First-principles data

CaTa2O6 (Pnma) was studied in Boltzmann equation in r²SCAN, where its share of the lattice thermal conductivity that is tunnelling between modes at 300 K by the Boltzmann equation in r2SCAN equals 8.68 %, its ratio of the best direction's lattice thermal conductivity to the worst's at 300 K by the Boltzmann equation in r2SCAN equals 2.66, its lattice thermal conductivity in its worst direction at 300 K by the Boltzmann equation in r2SCAN equals 3.69 W/(m K), its mean width of the phonons, as a share of their frequency, at 300 K by the Boltzmann equation in r2SCAN equals 2.01 %, its mean lattice thermal conductivity at 300 K by the Boltzmann equation in r2SCAN equals 5.93 W/(m K) and its mean lattice thermal conductivity in r2SCAN at 300 K in grains of 20 nm equals 3 W/(m K).
Sr2InTaO6 (I4/m) was studied in r²SCAN, where its electronic permittivity by r2SCAN equals 4.11.
The (201) surface of DyNi4Si (Cmmm) (no spin) was studied in r²SCAN, where its work function equals 4.25 eV.
AlSiO3 (P-31m) was studied in Boltzmann equation in r²SCAN, where its share of the lattice thermal conductivity that is tunnelling between modes at 300 K by the Boltzmann equation in r2SCAN equals 1.00 %, its ratio of the best direction's lattice thermal conductivity to the worst's at 300 K by the Boltzmann equation in r2SCAN equals 1.50, its lattice thermal conductivity in its worst direction at 300 K by the Boltzmann equation in r2SCAN equals 45.59 W/(m K), its mean width of the phonons, as a share of their frequency, at 300 K by the Boltzmann equation in r2SCAN equals 0.50 %, its mean lattice thermal conductivity at 300 K by the Boltzmann equation in r2SCAN equals 60.87 W/(m K) and its mean lattice thermal conductivity in r2SCAN at 300 K in grains of 20 nm equals 12.7 W/(m K).
Within HSE, GaSiS3 (P-31m) is found to have a calculated least direct gap of 2.65 eV.
Within r²SCAN+U, InMoO4 (Cmmm) (remark: without scattering by spins) is found to have a lattice thermal conductivity along a at 300 K by the Boltzmann equation in r2SCAN+U of 14.26 W/(m K), a lattice thermal conductivity along b at 300 K by the Boltzmann equation in r2SCAN+U of 9.74 W/(m K), a lattice thermal conductivity along c at 300 K by the Boltzmann equation in r2SCAN+U of 27.94 W/(m K), a lattice thermal conductivity in its best direction at 300 K by the Boltzmann equation in r2SCAN+U of 27.94 W/(m K) and a mean lattice thermal conductivity with one isotope of each element at 300 K by the Boltzmann equation in r2SCAN+U of 17.49 W/(m K).
Within strained cells' stresses (r²SCAN), Cu2ZnSiSe2S2 (P1) (temperature: 300, bands: hse06, carriers: holes, doping: 19) is found to have a longitudinal modulus, as AMSET was given it of 125 GPa.
NbMoS4 (P-6m2) was studied in rev-vdW-DF2, where its net magnetic moment equals 0.00 μB/atom.
Fe10GaB3 (Fm-3m) was studied in r²SCAN, where its density equals 7.29 g/cm³, its energy above competing phases equals 103 meV/atom, its cohesive energy equals 4.95 eV/atom and its states at Fermi level equals 0.41 per eV per atom.
MoIr7 (Fm-3m) was studied in r²SCAN, where its formation energy equals -0.14 eV/atom.
Within r²SCAN, for the best-conducting or the mean polarisation, CaNi2Cu3 (Cmmm) is found to have an energy of the lowest plasmon for the best-conducting or the mean polarisation of 7.63 eV.
Cs2SnAs2 (Ibam) was studied in r²SCANh, where its net magnetic moment equals 0.00 μB/atom.
the copper metavanadate(100) surface (P-1) was studied in r²SCAN, where its surface energy equals 0.54 J/m2.
Within r²SCAN+rVV10, AlGe2Sb (I-42d) is found to have a least Grüneisen parameter of a zone-centre line above 50 cm⁻¹ of -2.00, a highest zone-centre line's Grüneisen parameter of 1.23, a highest Raman-active line's slope with pressure of 7.53 cm⁻¹ per GPa, a highest zone-centre line's slope with pressure of 7.53 cm⁻¹ per GPa, a highest vibration at Γ, without the longitudinal shift of 373 cm⁻¹ and a bulk modulus under hydrostatic pressure of 61 GPa.
Within GGA-PBEsol, Y7In3N2 (I4/mmm) is found to have a volume of 23.4 Å³/atom.
Within r²SCAN, Bi16O25 (I-42m) is found to have a calculated band gap of 0.22 eV.